LiMgTi2TaC2O3 in R3m by PBEsol => electrical resistivity at 300 K 32.8 μΩ cm
AlPt2 in Fm-3m, (100) slab by r2SCAN => surface energy 1.97 J/m^2
BCuF5 in Pnma by r²SCAN+U+rVV10 => volume 11.3 Å³ per atom
germanium difluoride in P212121 by r²SCAN+D4 => ΔHf -2.20 eV per atom [experiment: formation enthalpy = -157.35 kcal/mol, or -2.2745 eV/atom (298 K)]
Bi6CdTe4 in R-3m by r²SCAN+rVV10 => magnetic moment per atom 0.00 Bohr magnetons per atom
AlGaNi2 in Fm-3m by r2SCAN => incompressibility 179 GPa
NbO4Ti in I41md by r²SCAN+U => shear modulus μ 93 GPa, Young's modulus (Y) 243 GPa
HgNpO4 in Cmmm by r²SCAN+U => site magnetic moment (max.) 0.84 μB, μ_0M_s 0.00 T, energy of the lowest non-ferromagnetic order relative to the ferromagnetic state -3 meV per magnetic atom
Ba2InKTe3 in R3m by r²SCAN+rVV10 => shear modulus μ 9 GPa, Young's modulus (Y) 24 GPa
H16N4NbO15W4 in P-4 by r2SCAN => shear modulus μ 124 GPa, Young's modulus (Y) 312 GPa
Be4Hg3Te7 in C2, carriers: both by HSE06 => p-type Fermi surface complexity factor calculated with the HSE06 hybrid functional 1.0, assured HSE06 complexity factor for holes 1.0, smallest HSE06-calculated vertical energy distance from the hole band to the next band near the VB edge 0.05 eV
BaCaFe2N2 in P-4m2 by r2SCAN => volume 17.8 Å³ per atom
Fe3N in C2221 by r2SCAN => theoretical band-gap energy 0.00 eV
F5Hg2Te in Cm, wavelength: 633, thickness: 10 by r2SCAN => lowest plasma energy ħω_p over all polarisations 0.00 eV, Ep,mid/Ep,max of the three principal plasma energies 0.02, optical transmission window width above the lowest-energy plasmon 3.10 eV, spectral reflectance at 633 nm 23 %, Q_LSP (−ε′/ε″) at 633 nm 0.06, CIE 1976 lightness (L*) 52
LiTaI6 in R-3 by HSE06 => theoretical band-gap energy 1.36 eV
ErZr3Ru4 in Im-3m by r²SCAN+U => mass per unit volume 9.90 g/cm³, electronic DOS g(EF) 0.27 per eV per atom
Cu3S2Tl in P-3m1, temperature: 900, bands: hse06, carriers: holes, doping: 19 by derived from AMSET without the carriers' screening of phonons (r²SCAN's bands fitted to HSE06's, with spin-orbit coupling), and from the phonons' Boltzmann equation (r²SCAN) => dimensionless figure of merit at 900 K, optimized over hole concentration, with the phonon thermal conductivity scaled from 300 K 1.63
AlBO3 in C2/c by HSE06 => theoretical band-gap energy 6.90 eV
SnO2 in P42/mnm, temperature: 300 by Boltzmann equation in PET-MAD, on a structure that the potential relaxed and DFT didn't => average κL at room temperature (MLIP, BTE) 44.78 W/m·K, lattice thermal conductivity (LTC) along the highest-LTC direction, MLFF-based BTE, 300 K 59.56 W/m·K, smallest eigenvalue of κ_lat (ML potential, phonon BTE, T = 300 K) 37.39 W/m·K, max/min LTC anisotropy at room temperature (MLIP-BTE) 1.59, mean lattice contribution to the thermal conductivity at room temperature with all elements monoisotopic (Boltzmann equation, machine-learnt potential) 47.47 W/m·K, average phonon linewidth as a percentage of frequency at room temperature from a BTE calculation with a machine learning potential (MLP) 0.67 % [experiment: thermal conductivity = 0.295 W/(cm K) (ceramic, 314.6 K, 98 wt% SnO2, bulk density 6.62 g/cm3)]
LiCuBe7 in I41md by r2SCAN => volume 8.8 Å³ per atom
Ag2S2SnTe2Zn in Fmm2 by HSEsol, of the electrons alone, at long wavelengths => n_max − n_min 0.114, refr. index 2.865
Li3Na3O4Zn in P63mc by HSE06 => theoretical smallest valence-to-conduction band separation at the same k-point 4.35 eV
Cs4ZnPbBi2Te2 in Pccm by HSE06 => magnetic moment per atom 0.00 Bohr magnetons per atom
NaScSe in P4/nmm by r²SCAN+rVV10 => magnetic moment per atom 0.00 Bohr magnetons per atom
Ba2BiF2 in I4/mmm by r²SCAN+rVV10 => ΔHf -2.97 eV per atom
LiNi2O4 in I41/amd by r²SCAN+U, with independent particles => k (film, λ = 365 nm) 1.48, refractive index n of the film at 365 nm 2.62
HfO4Ra2 in I4/mmm by HSE06 => ΔHf -3.09 eV per atom
CaH6Ni2Sr in P4/mmm by r2SCAN => incompressibility 94 GPa
CsGe2I5 in C2/m by r²SCAN+rVV10 => magnetic moment per atom 0.00 Bohr magnetons per atom
Ga8Se5Te7 in Pm by r2SCAN => r2SCAN electronic dielectric constant 6.80
Ge6LiRh3 in P-3m1 by r2SCAN => width of the energy window where the principal components of Re ε differ in sign 0.00 eV, CIELAB chroma 7, CIE 1976 lightness (L*) 77, a* (CIE 1976 L*a*b*) 5, CIE 1976 colour parameter b* 4, lowest plasma energy ħω_p over all polarisations 5.41 eV
Hf4Zr6Co9AuSn2Bi8 in P-4, temperature: 900, carriers: electrons, doping: 19 by r2SCAN => electron mobility μe at 900 K along the second-highest-mobility axis (AMSET) 4 cm2/V·s, POP share of the total electron scattering rate at 900 K (pure crystal) 97 %, 1/τ_POP (electrons, pure crystal, 900 K) 118.5 per ps, AMSET carrier mobility at an n-type doping level of 10¹⁹ cm⁻³ and T = 900 K 6 cm2/V·s, electron conductivity σn at 900 K (10¹⁹ electrons/cm³, AMSET) 9 S/cm, n-type PF_max at 900 K (AMSET, best axis) 59.0 μW/(cm K²)